Relaxed structures from a DFT study of a Ge vacancy near the interface of SiO2 on Si0.5Ge0.5(001) strained to Si

They can include metastable forms and reference structures, such as a clean host or a free molecule. Learned potentials proposed many of the starting structures, and made any amorphous part.

A periodic cell (Ge43H6O69Si89), relaxed in r2SCAN:
207
Lattice="10.8886 0 0 0 10.8886 0 0.5626 0.159 30.5215" pbc="T T T"
O 10.512 4.338 0.076
O 2.828 8.233 0.135
Si 7.341 7.524 0.512
O 8.567 2.662 0.626
Si 1.701 7.111 0.615
Si 3.84 9.44 0.647
Si 4.209 4.104 0.68
Si 9.125 9.125 0.657
Si 7.329 1.555 0.834
H 1.173 2.7 1.178
Si 9.361 4.001 1.193
Si 0.797 1.275 1.363
Si 7.974 5.705 1.828
Ge 0.084 8.218 1.918
Ge 5.589 8.356 1.89
Ge 5.63 2.757 1.988
Si 2.802 5.481 1.992
Si 8.288 10.758 2.109
Si 2.646 10.895 2.092
Ge 9.939 1.167 3.186
Ge 4.366 6.783 3.256
Ge 9.537 6.785 3.259
Ge 4.138 1.398 3.354
Si 6.986 4.104 3.372
Si 1.522 9.388 3.468
Si 6.881 9.546 3.476
Ge 10.349 4.537 3.655
Si 1.757 4.687 3.981
Si 8.416 2.59 4.588
Si 2.979 8.058 4.72
Ge 5.604 5.357 4.808
Si 8.29 8.148 4.773
Ge 5.482 10.86 4.827
Si 2.898 2.805 4.856
Ge 0.184 10.738 4.852
Ge 1.706 6.421 5.888
Si 9.685 3.966 5.977
Ge 7.086 1.242 6.079
Ge 1.582 1.301 6.175
Ge 7.004 6.753 6.189
Si 4.181 9.436 6.187
Si 9.68 9.382 6.193
Si 4.333 3.974 6.27
Ge 0.247 7.906 7.381
Ge 0.175 2.717 7.513
Si 8.377 5.293 7.46
Ge 5.768 2.633 7.572
Si 2.965 5.319 7.596
Ge 5.616 8.146 7.593
Si 2.877 10.774 7.577
Si 8.365 10.754 7.571
Ge 4.271 1.271 8.925
Ge 9.721 6.646 8.894
Si 1.552 9.346 8.887
Ge 9.687 1.298 8.955
Si 1.591 3.995 8.962
Si 7.096 4.004 8.974
Ge 4.255 6.736 9.013
Si 7.01 9.469 8.993
Si 2.949 2.659 10.345
Si 8.377 8.068 10.29
Ge 11.075 10.725 10.323
Si 8.381 2.674 10.416
Ge 0.202 5.301 10.376
Ge 5.678 5.325 10.38
Si 2.896 8.129 10.387
Ge 5.611 10.812 10.393
Ge 1.622 1.244 11.736
Si 9.649 9.404 11.72
Ge 6.968 1.334 11.817
Si 4.274 3.994 11.78
Si 9.729 3.993 11.825
Ge 1.581 6.707 11.785
Ge 7.072 6.732 11.786
Si 4.218 9.494 11.794
Ge 11.005 8.063 13.148
Ge 5.645 8.168 13.131
Si 8.277 10.725 13.103
Ge 0.255 2.633 13.174
Si 2.971 5.342 13.18
Si 8.397 5.346 13.226
Ge 5.605 2.731 13.311
Si 2.915 10.816 13.258
Ge 9.661 1.177 14.431
Si 1.501 9.39 14.507
Si 1.651 4.003 14.579
Ge 4.319 6.783 14.568
Si 6.962 9.473 14.617
Si 7.059 4.095 14.685
Ge 9.679 6.729 14.705
Ge 4.213 1.334 14.769
Si 10.973 10.664 15.823
Si 8.419 2.595 15.887
Si 2.843 8.101 15.913
Ge 11.182 5.327 16.012
Ge 5.866 5.661 16.089
Si 8.293 8.17 16.053
Ge 5.663 10.829 16.131
Si 3.067 2.942 16.171
O 1.091 0.825 16.578
Si 10.106 3.571 17.17
Si 4.276 4.552 17.32
Si 4.011 9.541 17.306
Si 9.467 9.699 17.323
Si 7.36 1.132 17.38
Si 1.86 6.525 17.357
Si 0.828 1.974 17.691
O 2.327 2.616 17.656
Ge 6.973 7.145 17.785
O 3.105 5.582 17.87
O 8.453 10.887 17.873
H 3.085 10.506 17.964
H 9.638 4.004 18.499
O 5.071 3.942 18.606
O 6.881 2.001 18.683
O 1.13 7.141 18.682
O 10.038 8.92 18.654
Si 5.349 8.53 18.887
O 0.369 1.238 19.056
Si 6.377 3.382 19.371
Si 10.683 7.65 19.438
O 7.594 4.463 19.458
O 9.629 6.407 19.527
Si 8.046 6.017 19.708
O 5.907 9.863 19.699
O 4.789 7.523 20.07
Si 10.951 1.282 20.64
O 5.887 3.084 20.868
O 11.112 8.175 20.912
O 9.355 1.225 20.988
O 0.69 2.656 21.187
Si 5.624 10.446 21.191
O 4.62 0.822 21.261
O 7.769 6.318 21.302
O 0.718 10.82 21.269
O 3.275 3.066 21.468
Si 4.708 2.379 21.712
Si 4.588 7.702 21.676
O 7.037 10.94 21.776
Si 10.943 9.467 21.876
O 1.57 5.024 22.011
O 3.069 7.287 22.044
O 4.931 9.248 22.043
Si 8.592 0.277 22.075
Si 1.807 3.4 22.082
O 9.349 9.73 22.072
O 5.563 6.757 22.543
Si 7.038 6.137 22.749
Si 2.343 6.131 22.911
O 6.935 4.577 23.186
O 5.165 2.556 23.259
O 0.743 9.207 23.308
O 8.71 0.952 23.532
O 1.606 2.804 23.568
O 3.469 5.272 23.696
O 1.412 6.808 24.044
O 7.751 6.926 23.98
Si 6.147 3.511 24.125
H 1.965 3.261 24.333
Si 0.669 8.161 24.534
O 10.039 7.773 24.844
O 7.17 2.564 24.935
Si 8.051 1.212 24.977
O 5.285 4.324 25.234
Si 3.897 5.143 25.241
Si 8.605 7.259 25.321
O 7.141 10.819 25.411
O 2.683 4.318 25.941
O 4.066 6.61 25.878
O 1.298 8.811 25.865
O 9.271 1.446 26.007
O 8.779 5.924 26.236
O 7.959 8.437 26.238
O 5.436 8.862 26.28
H 2.931 10.669 26.356
Si 6.866 9.614 26.464
O 0.687 2.725 26.55
Si 4.529 7.705 26.976
Si 2.189 9.576 26.99
Si 10.108 2.272 27.101
Si 1.942 3.544 27.151
O 9.296 3.615 27.511
O 3.231 8.46 27.583
Si 8.908 5.181 27.669
O 3.017 2.54 27.823
O 6.899 10.292 27.945
O 5.085 4.206 27.992
O 5.362 6.875 28.101
O 1.288 10.209 28.188
O 10.346 1.28 28.35
O 1.447 4.591 28.265
O 5.356 1.566 28.379
O 7.476 5.274 28.412
Si 4.404 2.85 28.592
O 10.069 5.891 28.581
Si 5.894 5.451 28.668
Si 6.196 0.353 29.055
Si 11.119 10.99 29.142
Si 0.561 5.427 29.317
H 7.508 7.514 29.616
O 10.06 9.888 29.685
O 1.492 6.66 29.808
O 7.363 1.046 29.947
O 5.147 10.337 29.906
O 4.086 3.173 30.157
O 5.593 5.358 30.265
O 0.925 0.798 30.43

A periodic cell (Ge43H6O69Si89), relaxed in r2SCAN:
207
Lattice="10.8886 0 0 0 10.8886 0 0.5626 0.159 30.5215" pbc="T T T"
O 2.887 8.183 0.14
O 8.41 2.687 0.317
Si 4.468 4.136 0.622
Si 1.73 7.093 0.608
Si 3.987 9.321 0.615
Si 1.365 1.301 0.73
Si 7.335 1.526 0.79
Si 9.473 3.795 0.934
Si 9.264 9.055 0.891
Si 7.682 7.267 0.967
Si 2.856 5.394 1.855
Ge 5.687 8.19 1.913
Si 2.844 10.889 1.994
Ge 5.766 2.798 2.066
Ge 0.208 8.085 2.153
Si 8.35 10.819 2.158
Ge 0.152 2.664 2.255
Si 8.492 5.457 2.295
Ge 4.221 1.419 3.343
Ge 4.239 6.784 3.289
Si 1.575 4.162 3.402
Si 1.54 9.572 3.434
Si 7.023 4.13 3.547
Si 6.938 9.509 3.465
Ge 9.632 1.299 3.609
Ge 10.07 6.477 3.91
Si 2.907 8.191 4.724
Si 2.866 2.8 4.833
Ge 5.546 5.451 4.841
Si 8.318 2.771 4.931
Si 8.371 8.125 4.857
Ge 0.157 10.804 4.929
Ge 5.547 10.876 4.872
Ge 1.384 6.731 5.849
Si 9.679 4.292 6.018
Ge 1.51 1.412 6.228
Si 4.182 4.11 6.243
Ge 6.949 6.833 6.248
Si 4.141 9.518 6.213
Ge 6.943 1.379 6.254
Si 9.608 9.5 6.282
Ge 10.966 2.877 7.529
Si 2.727 5.454 7.5
Si 8.278 5.374 7.58
Ge 0.145 8.101 7.55
Ge 5.545 8.231 7.638
Si 2.807 10.868 7.613
Ge 5.559 2.775 7.655
Si 8.27 10.873 7.657
Ge 4.149 1.363 9.001
Ge 9.617 1.42 8.994
Si 1.496 4.105 8.985
Si 6.952 4.104 9.043
Ge 4.107 6.817 8.975
Ge 9.616 6.759 8.977
Si 1.476 9.502 8.986
Si 6.929 9.55 9.053
Si 2.837 2.764 10.399
Ge 5.526 5.429 10.411
Ge 10.999 5.393 10.42
Si 2.812 8.216 10.421
Si 8.281 8.163 10.373
Ge 5.523 10.902 10.437
Ge 10.983 10.859 10.399
Si 8.274 2.768 10.451
Ge 1.524 1.356 11.803
Si 4.175 4.08 11.831
Ge 1.502 6.787 11.817
Ge 6.955 6.813 11.82
Si 9.569 9.499 11.777
Si 4.137 9.572 11.829
Ge 6.889 1.411 11.856
Si 9.633 4.077 11.857
Ge 11.037 2.725 13.23
Si 2.874 5.421 13.229
Ge 10.928 8.134 13.18
Ge 5.555 8.248 13.173
Si 8.191 10.809 13.152
Ge 5.523 2.805 13.342
Si 8.297 5.421 13.251
Si 2.829 10.897 13.287
Ge 9.576 1.252 14.483
Si 1.429 9.453 14.533
Si 1.558 4.077 14.62
Ge 4.238 6.853 14.601
Si 6.883 9.541 14.649
Si 6.986 4.154 14.717
Ge 9.602 6.79 14.724
Ge 4.138 1.398 14.796
Si 10.904 10.724 15.846
Si 8.34 2.663 15.942
Si 2.776 8.176 15.945
Ge 11.092 5.389 16.055
Ge 5.787 5.715 16.101
Si 8.231 8.237 16.062
Si 2.991 3.002 16.19
Ge 5.583 10.888 16.158
O 1.047 0.885 16.568
Si 10.047 3.615 17.219
Si 4.203 4.603 17.335
Si 7.283 1.17 17.402
Si 1.797 6.582 17.362
Si 3.953 9.597 17.353
Si 9.406 9.752 17.352
Si 0.775 2.011 17.702
O 2.267 2.666 17.682
Ge 6.919 7.179 17.763
O 3.036 5.637 17.881
O 8.383 10.934 17.894
H 3.036 10.55 18.039
O 4.984 3.972 18.619
H 9.622 4.012 18.573
O 6.777 2.007 18.711
O 1.081 7.207 18.685
O 9.966 8.962 18.681
Si 5.319 8.547 18.887
O 11.206 1.231 19.044
Si 6.294 3.405 19.371
O 7.522 4.474 19.403
Si 10.616 7.67 19.428
O 9.575 6.414 19.459
Si 7.994 6.023 19.647
O 5.929 9.84 19.725
O 4.752 7.519 20.046
Si 10.923 1.239 20.63
O 5.83 3.118 20.878
O 11.039 8.135 20.919
O 9.332 1.174 20.989
O 0.668 2.599 21.198
O 7.736 6.305 21.242
Si 5.641 10.403 21.223
O 0.703 10.772 21.234
O 4.651 0.787 21.276
O 3.254 2.963 21.544
Si 4.716 2.337 21.743
Si 4.567 7.663 21.656
O 7.042 10.887 21.842
O 1.588 4.965 21.934
Si 10.938 9.434 21.879
O 3.046 7.258 22.018
Si 8.598 0.25 22.114
Si 1.778 3.344 22.095
O 4.934 9.197 22.055
O 9.359 9.71 22.141
O 5.529 6.675 22.491
Si 7.021 6.096 22.688
Si 2.335 6.068 22.852
O 6.98 4.54 23.157
O 5.231 2.497 23.273
O 0.801 9.156 23.274
O 8.748 0.967 23.547
O 1.515 2.826 23.601
O 3.471 5.231 23.648
O 7.735 6.941 23.874
O 1.356 6.697 23.966
Si 6.208 3.477 24.119
H 1.952 3.251 24.346
Si 0.681 8.076 24.466
O 10.033 7.765 24.768
Si 8.125 1.205 25.01
O 7.22 2.548 24.97
O 5.324 4.316 25.186
Si 3.924 5.11 25.184
Si 8.61 7.196 25.212
O 7.245 10.786 25.439
O 4.094 6.572 25.837
O 1.374 8.647 25.793
O 2.732 4.243 25.877
O 9.368 1.451 26.016
O 8.784 5.785 26.01
O 7.965 8.324 26.191
O 5.46 8.852 26.234
Si 6.923 9.542 26.437
H 2.852 10.608 26.398
O 0.81 2.645 26.756
Si 4.577 7.67 26.928
Si 2.167 9.439 26.959
Si 10.184 2.204 27.184
Si 2.083 3.544 27.186
O 9.397 3.592 27.526
Si 9.04 5.181 27.494
O 3.271 8.39 27.562
O 3.223 2.605 27.839
O 5.375 4.175 27.919
O 6.991 10.16 27.943
O 5.457 6.858 28.033
O 1.127 9.945 28.097
O 5.5 1.47 28.238
O 1.691 4.707 28.228
O 10.281 6.018 28.151
O 7.677 5.404 28.334
O 10.315 1.117 28.392
Si 4.673 2.831 28.512
Si 6.092 5.476 28.598
Si 6.241 0.24 29.002
Si 0.625 5.548 29.104
Si 11.059 10.748 29.125
O 1.439 6.764 29.799
O 10.045 9.68 29.822
O 5.148 10.24 29.811
O 7.322 0.915 29.992
O 4.524 3.122 30.102
H 8.127 6.965 30.085
O 10.871 4.572 30.206
O 5.822 5.396 30.202
H 2.464 2.435 30.3
O 1.009 0.432 30.377

A periodic cell (Ge43H6O69Si89, charge +1, net moment 1 μB), relaxed in r2SCAN:
207
Lattice="10.8886 0 0 0 10.8886 0 0.5626 0.159 30.5215" pbc="T T T"
O 2.927 8.183 0.121
O 8.42 2.729 0.317
Si 4.482 4.143 0.604
Si 1.754 7.106 0.563
Si 4.019 9.325 0.6
Si 1.379 1.281 0.699
Si 7.345 1.562 0.771
Si 9.236 9.095 0.836
Si 9.504 3.816 0.926
Si 7.692 7.271 0.963
Si 2.862 5.397 1.83
Ge 5.695 8.187 1.916
Si 2.88 0.015 1.976
Ge 0.242 8.207 2.038
Ge 5.792 2.831 2.067
Si 8.338 10.841 2.14
Ge 0.167 2.644 2.228
Si 8.543 5.483 2.306
Ge 4.247 1.435 3.329
Ge 4.237 6.772 3.28
Si 1.615 4.117 3.353
Si 1.559 9.607 3.417
Si 6.927 9.534 3.454
Ge 9.649 1.29 3.592
Si 7.058 4.161 3.556
Ge 10.107 6.727 3.755
Si 2.85 8.144 4.699
Si 2.877 2.792 4.827
Ge 5.55 5.452 4.842
Si 8.371 8.172 4.839
Si 8.33 2.756 4.912
Ge 0.161 10.802 4.931
Ge 5.526 10.865 4.87
Ge 1.267 6.704 5.851
Ge 1.533 1.387 6.228
Si 4.178 4.108 6.237
Ge 6.971 6.834 6.226
Si 4.12 9.475 6.202
Ge 6.926 1.377 6.255
Si 9.634 4.09 6.289
Si 9.594 9.523 6.291
Si 2.681 5.413 7.485
Si 8.259 5.404 7.636
Ge 10.99 8.106 7.568
Ge 5.544 8.205 7.625
Si 2.818 10.839 7.612
Ge 11.019 2.747 7.658
Ge 5.545 2.772 7.662
Si 8.246 10.87 7.667
Ge 4.074 6.801 8.95
Ge 4.145 1.346 9.007
Si 1.503 4.086 9.033
Ge 9.612 6.764 9.024
Si 1.474 9.487 8.989
Ge 9.585 1.358 9.063
Si 6.933 4.09 9.062
Si 6.908 9.535 9.056
Si 2.845 2.742 10.427
Ge 5.494 5.415 10.412
Ge 10.992 5.379 10.448
Si 2.804 8.198 10.422
Si 8.257 8.161 10.395
Ge 10.977 10.812 10.434
Ge 5.515 10.889 10.447
Si 8.261 2.76 10.477
Ge 1.513 1.337 11.817
Ge 1.5 6.776 11.832
Ge 6.928 6.801 11.826
Si 9.555 9.473 11.809
Si 4.126 9.558 11.835
Ge 6.876 1.398 11.873
Si 4.171 4.064 11.853
Si 9.621 4.066 11.879
Ge 11.027 2.709 13.245
Si 2.868 5.41 13.243
Ge 10.921 8.111 13.201
Ge 5.54 8.238 13.186
Si 8.181 10.799 13.168
Si 8.277 5.412 13.261
Si 2.82 10.88 13.298
Ge 5.52 2.792 13.363
Ge 9.564 1.24 14.496
Si 1.42 9.439 14.545
Si 1.552 4.064 14.631
Ge 4.231 6.84 14.616
Si 6.977 4.145 14.736
Ge 9.587 6.775 14.738
Si 6.873 9.53 14.661
Ge 4.13 1.383 14.805
Si 10.898 10.715 15.856
Si 8.335 2.654 15.955
Si 2.771 8.165 15.954
Ge 11.081 5.375 16.064
Ge 5.782 5.709 16.117
Si 8.225 8.231 16.072
Si 2.987 2.99 16.198
Ge 5.574 10.877 16.168
O 1.044 0.887 16.555
Si 10.043 3.602 17.234
Si 4.198 4.592 17.349
Si 7.275 1.162 17.413
Si 1.789 6.573 17.369
Si 3.942 9.59 17.363
Si 9.402 9.746 17.365
Si 0.773 1.998 17.707
O 2.267 2.653 17.687
Ge 6.916 7.177 17.773
O 3.023 5.622 17.882
O 8.373 10.924 17.898
H 3.02 10.546 18.036
O 4.978 3.965 18.631
H 9.615 4.003 18.585
O 6.77 2.003 18.714
O 1.075 7.204 18.685
O 9.96 8.954 18.688
Si 5.314 8.548 18.897
O 11.204 1.204 19.035
Si 6.29 3.4 19.383
O 7.516 4.471 19.403
Si 10.612 7.662 19.437
O 9.575 6.404 19.453
Si 7.995 6.017 19.651
O 5.922 9.842 19.727
O 4.749 7.514 20.047
Si 10.928 1.226 20.627
O 5.833 3.112 20.888
O 11.037 8.127 20.924
O 9.337 1.163 20.983
O 0.676 2.593 21.175
O 7.74 6.312 21.24
Si 5.645 10.398 21.233
O 0.712 10.764 21.232
O 4.657 0.782 21.295
O 3.257 2.957 21.554
Si 4.566 7.657 21.659
Si 4.719 2.333 21.759
O 7.051 10.875 21.844
O 1.589 4.959 21.923
Si 10.948 9.428 21.884
O 3.043 7.255 22.015
Si 8.606 0.246 22.116
Si 1.775 3.338 22.086
O 4.941 9.186 22.059
O 9.371 9.708 22.156
O 5.526 6.66 22.484
Si 7.023 6.096 22.685
Si 2.335 6.06 22.844
O 6.999 4.539 23.148
O 5.238 2.503 23.285
O 0.821 9.149 23.272
O 8.755 0.979 23.541
O 1.494 2.824 23.591
O 3.477 5.226 23.637
O 7.725 6.95 23.872
O 1.358 6.683 23.964
Si 6.224 3.486 24.117
H 1.947 3.236 24.332
Si 0.686 8.064 24.458
O 10.034 7.764 24.748
Si 8.135 1.216 25.004
O 7.235 2.561 24.975
O 5.35 4.343 25.18
Si 3.942 5.122 25.17
Si 8.612 7.204 25.199
O 7.253 10.797 25.434
O 4.101 6.588 25.822
O 1.371 8.626 25.795
O 2.763 4.246 25.874
O 9.377 1.453 26.016
O 8.787 5.794 26.002
O 7.978 8.332 26.186
O 5.473 8.867 26.235
Si 6.939 9.552 26.428
H 2.842 10.608 26.367
O 0.823 2.659 26.73
Si 4.585 7.681 26.914
Si 2.169 9.438 26.939
Si 10.199 2.222 27.165
Si 2.097 3.551 27.169
O 9.414 3.607 27.519
Si 9.044 5.192 27.481
O 3.282 8.403 27.554
O 3.221 2.609 27.849
O 5.377 4.179 27.917
O 7.017 10.172 27.937
O 5.46 6.865 28.024
O 1.133 9.948 28.084
O 5.504 1.474 28.226
O 1.695 4.713 28.211
O 10.28 6.032 28.152
O 7.684 5.408 28.33
O 10.347 1.153 28.391
Si 4.678 2.833 28.504
Si 6.097 5.484 28.581
Si 6.265 0.256 28.984
Si 0.637 5.563 29.08
Si 11.065 10.761 29.096
O 1.462 6.782 29.764
O 10.011 9.715 29.776
O 5.187 10.253 29.815
O 7.337 0.953 29.975
O 4.544 3.115 30.103
H 8.13 6.933 30.095
O 10.907 4.606 30.216
O 5.831 5.406 30.192
H 2.464 2.413 30.261
O 1.013 0.395 30.38

A periodic cell (Ge43H6O69Si89, charge +2), relaxed in r2SCAN:
207
Lattice="10.8886 0 0 0 10.8886 0 0.5626 0.159 30.5215" pbc="T T T"
O 2.925 8.17 0.124
O 8.414 2.725 0.312
Si 4.478 4.136 0.589
Si 1.748 7.097 0.552
Si 4.017 9.313 0.593
Si 1.375 1.249 0.681
Si 7.341 1.555 0.756
Si 9.224 9.082 0.82
Si 9.503 3.809 0.911
Si 7.682 7.258 0.951
Si 2.858 5.389 1.826
Ge 5.69 8.177 1.911
Ge 0.235 8.2 2.029
Si 2.877 10.886 1.973
Ge 5.79 2.823 2.056
Si 8.329 10.83 2.126
Ge 0.164 2.622 2.203
Si 8.542 5.476 2.295
Ge 4.245 1.428 3.314
Si 1.623 4.073 3.321
Ge 4.23 6.762 3.276
Si 6.925 9.526 3.445
Si 1.553 9.591 3.416
Si 7.047 4.165 3.543
Ge 9.656 1.268 3.573
Ge 10.094 6.725 3.749
Si 2.843 8.129 4.698
Si 2.885 2.786 4.819
Ge 5.545 5.446 4.841
Si 8.372 8.172 4.832
Si 8.32 2.733 4.874
Ge 0.158 10.79 4.927
Ge 5.52 10.86 4.855
Ge 1.261 6.717 5.884
Ge 1.548 1.369 6.207
Si 4.171 4.111 6.239
Ge 6.963 6.839 6.214
Si 4.122 9.47 6.2
Ge 6.907 1.367 6.269
Si 9.589 9.521 6.292
Si 9.511 3.945 6.431
Si 2.684 5.424 7.492
Ge 10.988 8.12 7.577
Ge 5.548 8.211 7.627
Si 2.827 10.837 7.61
Ge 0.197 2.737 7.672
Ge 5.54 2.781 7.665
Si 8.247 5.441 7.661
Si 8.249 10.873 7.665
Ge 4.143 1.348 9.013
Ge 4.076 6.816 8.956
Ge 9.626 6.78 9.045
Si 1.479 9.498 8.991
Ge 9.57 1.371 9.065
Si 1.52 4.11 9.059
Si 6.923 4.086 9.079
Si 6.906 9.543 9.061
Si 2.856 2.751 10.439
Ge 5.496 5.435 10.419
Si 2.805 8.21 10.429
Si 8.258 8.173 10.402
Ge 10.994 10.829 10.437
Si 8.267 2.775 10.49
Ge 10.994 5.389 10.467
Ge 5.519 10.898 10.452
Ge 1.52 1.35 11.827
Ge 1.509 6.789 11.842
Ge 6.932 6.812 11.837
Si 9.557 9.49 11.807
Si 4.129 9.567 11.841
Ge 6.877 1.405 11.879
Si 4.181 4.071 11.862
Si 9.627 4.075 11.895
Si 2.879 5.421 13.249
Ge 10.926 8.127 13.203
Ge 5.545 8.249 13.193
Si 8.186 10.809 13.171
Ge 11.032 2.719 13.26
Si 8.279 5.421 13.272
Si 2.826 10.889 13.306
Ge 5.527 2.804 13.371
Ge 9.566 1.246 14.502
Si 1.565 4.073 14.637
Ge 4.24 6.849 14.624
Si 1.427 9.448 14.55
Si 6.981 4.154 14.748
Ge 9.592 6.786 14.74
Si 6.88 9.54 14.665
Ge 4.137 1.391 14.81
Si 10.904 10.725 15.861
Si 8.343 2.665 15.962
Si 2.779 8.175 15.958
Ge 11.089 5.387 16.062
Ge 5.789 5.721 16.126
Si 8.23 8.239 16.075
Si 2.997 2.997 16.209
Ge 5.579 10.883 16.171
O 1.049 0.904 16.545
Si 10.053 3.611 17.234
Si 7.279 1.17 17.419
Si 4.205 4.601 17.361
Si 1.796 6.585 17.374
Si 3.948 9.599 17.368
Si 9.408 9.754 17.375
Si 0.779 2.003 17.712
O 2.273 2.657 17.691
Ge 6.926 7.184 17.782
O 3.027 5.629 17.881
O 8.377 10.931 17.895
H 3.026 10.562 18.031
O 4.987 3.976 18.637
H 9.623 4.03 18.578
O 6.771 2.012 18.713
O 1.078 7.213 18.684
O 9.964 8.958 18.691
Si 5.321 8.556 18.905
O 11.197 1.196 19.026
Si 6.297 3.406 19.393
O 7.526 4.474 19.398
Si 10.617 7.668 19.446
O 9.58 6.41 19.452
Si 8.004 6.016 19.661
O 5.926 9.853 19.724
O 4.756 7.516 20.043
Si 10.93 1.228 20.624
O 5.841 3.116 20.894
O 11.043 8.133 20.928
O 9.34 1.169 20.982
O 0.684 2.6 21.149
O 7.744 6.311 21.243
Si 5.648 10.405 21.235
O 0.717 10.768 21.23
O 4.66 0.788 21.29
O 3.263 2.963 21.542
Si 4.569 7.659 21.659
Si 4.721 2.337 21.76
O 7.055 10.881 21.842
O 1.594 4.963 21.907
Si 10.952 9.436 21.889
O 3.045 7.258 22.008
Si 8.609 0.252 22.117
Si 1.778 3.343 22.071
O 4.945 9.19 22.053
O 9.375 9.714 22.154
O 5.529 6.662 22.481
Si 7.024 6.096 22.69
Si 2.336 6.061 22.834
O 6.998 4.539 23.152
O 5.235 2.505 23.287
O 0.822 9.155 23.277
O 8.755 0.984 23.543
O 1.489 2.822 23.572
O 3.476 5.228 23.63
O 7.727 6.952 23.872
O 1.353 6.681 23.95
Si 6.222 3.486 24.121
H 1.941 3.23 24.317
Si 0.687 8.06 24.455
O 10.037 7.761 24.753
Si 8.129 1.213 25.004
O 7.23 2.559 24.98
O 5.346 4.344 25.182
Si 3.936 5.12 25.163
Si 8.614 7.202 25.199
O 7.248 10.792 25.428
O 4.087 6.582 25.825
O 1.38 8.612 25.793
O 2.756 4.239 25.862
O 9.366 1.442 26.026
O 8.782 5.789 26.001
O 7.978 8.328 26.188
O 5.47 8.858 26.227
Si 6.935 9.545 26.418
H 2.836 10.609 26.368
O 0.816 2.651 26.725
Si 4.581 7.678 26.909
Si 2.17 9.432 26.933
Si 10.194 2.216 27.164
Si 2.09 3.545 27.155
O 9.412 3.602 27.526
Si 9.037 5.186 27.477
O 3.285 8.406 27.56
O 3.212 2.605 27.844
O 5.371 4.173 27.918
O 7.009 10.164 27.931
O 5.454 6.862 28.023
O 1.126 9.935 28.078
O 5.494 1.467 28.227
O 1.69 4.707 28.202
O 10.27 6.029 28.155
O 7.679 5.402 28.333
O 10.349 1.152 28.4
Si 4.668 2.828 28.495
Si 6.092 5.48 28.572
Si 6.258 0.247 28.973
Si 0.633 5.557 29.066
Si 11.057 10.746 29.085
O 1.458 6.775 29.758
O 9.997 9.701 29.766
O 5.185 10.247 29.817
O 7.331 0.942 29.97
O 4.532 3.107 30.1
H 8.112 6.915 30.087
H 2.463 2.375 30.238
O 10.913 4.604 30.215
O 5.822 5.404 30.189
O 1.003 0.355 30.386
